Computed values

the gas-phase dissociation n-Si4H10 → SiH3SiH2SiH2SiH2 + H, parent molecule: tetrasilane
functional: r2SCAN-D4//ωB97X-D3(BJ)
remark: not checked against measurements
bond dissociation energy D_0: 3.56 eV

GeF₂Cl₂ → GeFCl₂ + F (gas phase)
functional: r2SCAN-D4//ωB97X-D3(BJ)
remark: not checked against measurements
bond dissociation energy D_0: 5.06 eV

the gas-phase dissociation MgCl(SH) → Mg(SH) + Cl
functional: CCSD(T)//ωB97X-D3(BJ)
remark: not checked against measurements
bond dissociation energy D_0: 4.78 eV

gas-phase dissociation Ta(NtBu)Br2 → TaBr2 + NtBu
functional: r2SCAN-D4//ωB97X-D3(BJ)
remark: not checked against measurements; a ground state's spin is unsure
bond dissociation energy D_0: 6.12 eV

the gas-phase dissociation CH2(SiMe3)2 → (CH3)3SiCHSi(CH3)3 + H, parent molecule: bis(trimethylsilyl)methane
functional: PBE0-D3(BJ)//ωB97X-D3(BJ)
remark: not checked against measurements
bond dissociation energy D_0: 4.04 eV

splitting of BiCl(g) into atomic bismuth and atomic chlorine
functional: PBE0-D3(BJ)//ωB97X-D3(BJ)
remark: not checked against measurements
bond dissociation energy D_0: 3.14 eV

gas-phase dissociation ZnEt(NCO) → Zn(NCO) + C2H5
functional: PBE0-D3(BJ)//ωB97X-D3(BJ)
remark: not checked against measurements
bond dissociation energy D_0: 2.95 eV

the gas-phase dissociation LuMe2 → LuMe + CH3
functional: CCSD(T)//ωB97X-D3(BJ)
remark: not checked against measurements
bond dissociation energy D_0: 1.96 eV

splitting of ScF(g) into atomic scandium and atomic fluorine
functional: CCSD(T)//ωB97X-D3(BJ)
remark: not checked against measurements
bond dissociation energy D_0: 6.27 eV

gas-phase dissociation TaCl5(py) → TaCl4(py) + Cl, py: pyridine
functional: B2GP-PLYP-D3(BJ)//ωB97X-D3(BJ)
remark: not checked against measurements
bond dissociation energy D_0: 3.85 eV

ZrF₂(OH)₂ → ZrF(OH)₂ + F (gas phase)
functional: B2GP-PLYP-D3(BJ)//ωB97X-D3(BJ)
remark: not checked against measurements
bond dissociation energy D_0: 6.69 eV

gas-phase dissociation Si(OH)2(OMe) → Si(OH)(OMe) + OH
functional: ωB97M-V//ωB97X-D3(BJ)
remark: not checked against measurements
bond dissociation energy D_0: 3.21 eV

the gas-phase dissociation HfCl3(OAc) → HfCl2(OAc) + Cl
functional: PBE0-D3(BJ)//ωB97X-D3(BJ)
remark: not checked against measurements
bond dissociation energy D_0: 5.15 eV

WOCl₄(C₂H₄)(g) dissociating to WOCl₄(g) and C₂H₄(g)
functional: B2GP-PLYP-D3(BJ)//ωB97X-D3(BJ)
remark: not checked against measurements
bond dissociation energy D_0: 0.34 eV

the gas-phase dissociation CF3CH2OCF2CHF2 → CHF2CF2OCHCF3 + H, parent molecule: 1,1,2,2-tetrafluoroethyl 2,2,2-trifluoroethyl ether
functional: B2GP-PLYP-D3(BJ)//ωB97X-D3(BJ)
remark: not checked against measurements
bond dissociation energy D_0: 4.17 eV

gas-phase dissociation ZrCl3(NHtBu) → ZrCl2(NHtBu) + Cl
functional: B2GP-PLYP-D3(BJ)//ωB97X-D3(BJ)
remark: not checked against measurements
bond dissociation energy D_0: 5.08 eV

the gas-phase dissociation AlMe2(SiMe3) → AlMe(SiMe3) + CH3
functional: CCSD(T)//ωB97X-D3(BJ)
remark: not checked against measurements
bond dissociation energy D_0: 3.42 eV

gas-phase dissociation InH2(NEtMe) → InH2 + NEtMe
functional: PBE0-D3(BJ)//ωB97X-D3(BJ)
remark: not checked against measurements
bond dissociation energy D_0: 2.53 eV

the gas-phase dissociation TeHMe → TeMe + H
functional: r2SCAN-D4//ωB97X-D3(BJ)
remark: not checked against measurements
bond dissociation energy D_0: 2.64 eV

gas-phase dissociation n-Si4H10 → Si2H5 + Si2H5, parent molecule: tetrasilane
functional: ωB97M-V//ωB97X-D3(BJ)
remark: not checked against measurements
bond dissociation energy D_0: 3.18 eV

the gas-phase dissociation GeCl3(OPh) → GeCl2(OPh) + Cl
functional: ωB97M-V//ωB97X-D3(BJ)
remark: not checked against measurements
bond dissociation energy D_0: 3.86 eV

OsOF₃ → OsF₃ + O (gas phase)
functional: PBE0-D3(BJ)//ωB97X-D3(BJ)
remark: not checked against measurements
bond dissociation energy D_0: 5.24 eV

SiFBr₃ → SiBr₃ + F (gas phase)
functional: CCSD(T)//ωB97X-D3(BJ)
remark: not checked against measurements
bond dissociation energy D_0: 6.45 eV

gas-phase dissociation Zr(MeCp)Me → ZrMe + MeCp
functional: B2GP-PLYP-D3(BJ)//ωB97X-D3(BJ)
remark: not checked against measurements; a ground state's spin is unsure; spin-contaminated
bond dissociation energy D_0: 4.71 eV

gas-phase dissociation GeMeF3 → GeF3 + CH3
functional: PBE0-D3(BJ)//ωB97X-D3(BJ)
remark: not checked against measurements
bond dissociation energy D_0: 3.58 eV

the gas-phase dissociation Mo(NtBu)H2 → Mo(NtBu)H + H
functional: r2SCAN-D4//ωB97X-D3(BJ)
remark: not checked against measurements
bond dissociation energy D_0: 2.74 eV

the gas-phase dissociation 1,3-C4F6 → CF2CFCCF2 + F, parent molecule: hexafluoro-1,3-butadiene
functional: PBE0-D3(BJ)//ωB97X-D3(BJ)
remark: not checked against measurements
bond dissociation energy D_0: 4.44 eV

Ni(CO)(N₂)(g) dissociating to Ni(CO)(g) and N₂(g)
functional: PBE0-D3(BJ)//ωB97X-D3(BJ)
remark: not checked against measurements
bond dissociation energy D_0: 1.22 eV

the gas-phase dissociation GeCl2(OtBu) → GeCl(OtBu) + Cl
functional: PBE0-D3(BJ)//ωB97X-D3(BJ)
remark: not checked against measurements
bond dissociation energy D_0: 2.00 eV

the gas-phase dissociation SnF2(NH2)2 → SnF(NH2)2 + F
functional: PBE0-D3(BJ)//ωB97X-D3(BJ)
remark: not checked against measurements
bond dissociation energy D_0: 4.69 eV

the gas-phase dissociation SnCl2(NEt2) → SnCl2 + NEt2
functional: ωB97M-V//ωB97X-D3(BJ)
remark: not checked against measurements
bond dissociation energy D_0: 1.05 eV

BCl(OH)(g) dissociating to BCl(g) and OH(g)
functional: PBE0-D3(BJ)//ωB97X-D3(BJ)
remark: not checked against measurements
bond dissociation energy D_0: 4.83 eV